Calculations on RhTe2 (No. 12) with r2SCAN+rVV10 yield an average DOS within approximately ±0.4 eV of the Fermi level of 0.481 states/eV per atom.